Simulation summary

PBE gives CdZnS2 (P3m1) a cell length a of 4.008 angstrom and a cell parameter along the c axis of 6.630 angstrom.
PBE+D3(BJ) predicts that Sb replacing P (Sb_{P}) (site 1 of 3) in monoclinic As4P3Cl3 (#7) (substitution level 1/12) has a cell length a of 3.664 angstrom, a lattice parameter b of 9.980 angstrom, a cell parameter along the c axis of 13.37 angstrom, a doped-site bond distance d_avg, averaged over the 3 nearest neighbours of 2.658 angstrom and a volumetric strain based on volume per atom of 0.665 %.
PBEsol predicts that Hf replacing Nb (Hf_{Nb}) in rhombohedral NbTiC2 (#166) (substitution level 1/7) has a cell length a of 3.106 angstrom, a cell parameter along the c axis of 15.15 angstrom, a doped-site bond distance d_avg, averaged over the 6 nearest neighbours of 2.237 angstrom and a volumetric strain based on volume per atom of 0.783 %.
PBE gives rhombohedral PbSiGe2 (#160) a cell length a of 4.227 angstrom and a cell parameter along the c axis of 21.17 angstrom.